Computed values

According to harmonic transition-state theory on rev-vdW-DF2, the reaction Ru(EtCp)(dmpd)* + O* → Ru(EtCp)* + CH3C(CH2)CHC(CH2)(CH3)O* on Ru(10-15) (dmpd: 2,4-dimethylpentadienyl) (remark: this method missed its lab check on barriers; the saddle is only one stage's, and another may be higher; a lower path, on which other bonds change too, may exist; the barrier may be far too high, as the path may not begin at the reactant's lowest pose; DFT didn't follow the whole path) has a base-10 logarithm of the per-site forward rate constant in s⁻¹ at 200 °C and unit coverages of -23.1, a base-10 logarithm of the per-site forward rate constant in s⁻¹ at 300 °C and unit coverages of -16.9, a base-10 logarithm of the per-site forward rate constant in s⁻¹ at 400 °C and unit coverages of -12.5 and a 300 °C reverse rate constant per site at unit coverages, log10(k/s⁻¹) of -21.6.